First-principles data

hexagonal Li3Ba3SbBi2 (P-62m, no. 189)
functional: BEEF-vdW
volume: 34.0 Å³ per atom

Cs2NiBi2 (Cmcm)
functional: PBEsol
volume: 37.7 Å³ per atom

monoclinic La6NO5 (C2/m, no. 12)
functional: MACE-MPA-0 (machine-learned potential)
volume: 16.9 Å³ per atom

Cs2UBr6 (Fm-3m)
functional: PBEsol
volume: 37.0 Å³ per atom